Q: What does vdW-DF3-opt2 give for a neutral Pd vacancy in RhPd2In4 (I4/mmm) (28-atom cell)?
A: The density of states within about 0.4 eV of the Fermi level is 0.512 states/eV per atom.

Q: What does DD-RSH-CAM give for the point defect Co_Fe in calcite-type FeBO₃ (1/8 substitution) (remark: doubtful: the run may have ended in a false, metastable or unconverged electronic or spin state)?
A: The calculated widest gap near the Fermi level is 4.185 eV, the calculated gap between filled and empty levels is 4.185 eV and the net spin moment of the cell is 5 μB.